Simulation summary

bare Cu(111), reaction [C5H7N2]* + Ru(tmm)(CO)3 → [C5H7N2]Ru(tmm)(CO)2* + CO (Ru(tmm)(CO)3 = tricarbonyl(trimethylenemethane)ruthenium) at a full inhibitor layer of 1,3-dimethylimidazol-2-ylidene (bound by IMe → C5H7N2* + ½ H2; 3.4 per nm²), 1.48 nm² cell, gas at 10 Pa
functional: transition-state theory on optB88-vdW//r2SCAN+rVV10
remark: not checked against measurements; from a constrained structure, not a true saddle; with estimated vibrations
log10(k/s⁻¹) from the adsorbed state at 250 °C: -26.8

pristine (100) surface of TiN, reaction Mo(CO)6 → Mo(CO)5* + CO* at a full inhibitor layer of hexafluoroacetylacetone (enol) (bound by Hhfac → C5HO2F6* + ½ H2; 2.8 per nm²), 1.78 nm² cell, gas at 10 Pa
functional: transition-state theory on rev-vdW-DF2//r2SCAN+rVV10
remark: not checked against measurements; from a constrained structure, not a true saddle; its electronic state is in doubt; with estimated vibrations
log10(k/s⁻¹) from the adsorbed state at 250 °C: -39.5

non-crystalline HfO2 with 6.7 surface OH groups per square nanometer, reaction [C3H3N2]H* + Hf(NMe2)4 → [C3H3N2]Hf(NMe2)3* + HNMe2 (Hf(NMe2)4 = tetrakis(dimethylamido)hafnium) at a full inhibitor layer of imidazole (bound by imidazole + OH* → C3H3N2* + H2O; 3.3 per nm²), less one molecule per cell,, 1.19 nm² cell, gas at 10 Pa
functional: transition-state theory on rev-vdW-DF2//r2SCAN+rVV10
remark: not checked against measurements; an unconfirmed saddle; one patch of a glass that a learned potential made; other bonds change too; with estimated vibrations
log10(k/s⁻¹) from the adsorbed state at 250 °C: 11.8
log10 of the back-reaction rate constant in s⁻¹ at 250 °C: 9.3
log10 of the reaction probability per impingement at T = 250 °C: 0.0

clean tungsten (110) surface, reaction [C6H6N]* + HfCp2Cl2 → Cl* + [C6H6N]Hf(C5H5)2Cl* (HfCp2Cl2 = dichlorobis(cyclopentadienyl)hafnium) at a full inhibitor layer of aniline (bound by aniline → C6H6N* + ½ H2; 2.7 per nm²), less one molecule per cell,, 1.48 nm² cell, gas at 10 Pa
functional: transition-state theory on optB88-vdW//r2SCAN+rVV10
remark: not checked against measurements; from a constrained structure, not a true saddle; with estimated vibrations
log10(k/s⁻¹) from the adsorbed state at 250 °C: -0.3

clean ruthenium (0001) surface, reaction [C4H9Si]H* + Ru(EtCp)2 → [C4H9Si]Ru(EtCp)* + EtCpH (Ru(EtCp)2 = bis(ethylcyclopentadienyl)ruthenium) at a full inhibitor layer of butylsilane (bound by SiH3(nBu) → SiC4H10* + H2; 6.3 per nm²), 1.57 nm² cell, gas at 10 Pa
functional: transition-state theory on rev-vdW-DF2//r2SCAN+rVV10
remark: not checked against measurements; from a constrained structure, not a true saddle; the reference layer relaxed to a lower form; with estimated vibrations
log10(k/s⁻¹) from the adsorbed state at 250 °C: -90.9

methylated amorphous SiO2 (a model of SiOCH), with 2.8 Si-CH3 and 1.4 OH per nm², carrying the product of O-H* + Mo(PhEt)2 → O-Mo(PhEt)(PhEt·H)*, reaction Mo(PhEt)(PhEt·H)* + H2 → MoH(PhEt)(PhEt·H)* + H* (with that H on an atom that held the fragment), 1.45 nm² cell, gas at 10 Pa
functional: transition-state theory on ωB97M-V//r2SCAN+rVV10
remark: not checked against measurements; a lower path may exist; one patch of a glass that a learned potential made; the precursor's own reaction is doubtful; the slab may have a lower form; with estimated vibrations
log10(k/s⁻¹) from the adsorbed state at 250 °C: -2.8